| compound | case | functional | remark | ΔH(298 K) relative to separated reactants [kJ/mol] |
|---|---|---|---|---|
| the product complex of the gas-phase protolysis CoCp2 + HI → CoCpI + CpH | doublet | PW6B95-D3(BJ)//ωB97X-D3(BJ) | not checked against measurements | -37.1 |
| initial complex formed between AlF3 and CH3OH in the gas phase before protolytic cleavage to Al(CH3O)F2 and HF | in the singlet electronic state | r²SCAN-D4//ωB97X-D3(BJ) | not checked against measurements | -143.6 |
| prereaction complex for the ligand exchange MoO2Br2(g) + Al(C2H5)3(g) → MoO2(C2H5)Br(g) + Al(C2H5)2Br(g) | in the singlet electronic state | ωB97M-V//ωB97X-D3(BJ) | not checked against measurements | -50.2 |
| intermediate of the gas-phase ligand exchange Co(acac)2 + AlH3 → CoH(acac) + AlH2(acac) | quartet, with both the old and the new bonds; acac: acetylacetonate | PBE0-D3(BJ)//ωB97X-D3(BJ) | not checked against measurements | -133.5 |